Calculated properties

With r²SCAN+rVV10, we obtain for Ga4GeSb2Se [I-42m, #121] a mean Bader basin volume (Ga) of 19.5 Å³, a mean Bader basin volume (Ge) of 26.7 Å³, a mean Bader basin volume (Sb) of 35.4 Å³ and a mean Bader basin volume (Se) of 32.0 Å³.

With r²SCAN+U, we obtain for Cu3O2H2F4 [P2_1/c, #14] a quadrupole coupling size (H) of 0.234 MHz and a highest NQR line (H) of 0.176 MHz.